When the removal of one surface atom as SiF2(g) on Si(100)-(2×1):H (one H on each dimer atom) after adsorbing 1.7 HF per nm² (1.18 nm² cell) is calculated with RPBE//r²SCAN+rVV10 (remark: not checked against measurements; a rebuilt layer, which a real surface needn't reach; an upper bound), the lowest-energy removal cost among the sites examined, any ligands taken off the surface is 2.35 eV.

When the reaction Al(Me-amd)(CH3)2* → Al(Me-amd)(CH3)* + CH3* on Ru(10-11) (Me-amd: N,N'-dimethylacetamidinate) is calculated with r²SCAN+rVV10//rev-vdW-DF2 (remark: the same calculation in rev-vdW-DF2 missed its lab check; the saddle is mainly another motion than the bond's breaking), the activation barrier relative to the adsorbed reactant is 0.06 eV and the apparent activation barrier, referenced to the gas-phase reactant is -3.56 eV.

When the gas-phase reaction Ta(OEt)5 + H2S → Ta(OEt)4(SH) + EtOH is calculated with CCSD(T)//PBE0-D3(BJ) (remark: not checked against measurements), the heat of reaction at 298 K (ΔH, negative if exothermic) is 24.6 kJ mol⁻¹.

When the formation of ZrCl₃ and SiCl₄ from ZrCl₄ and SiCl₃ via gas-phase abstraction is calculated with ωB97X-D3(BJ), the Zr Hirshfeld charge (first product) is 0.58 e, the distance between the newly bonded Si and Cl atoms in the second product is 2.02 angstrom, the Mayer bond order of the second product's new silicon–chlorine bond is 1.25 and the Si Hirshfeld charge (product 2) is 0.34 e.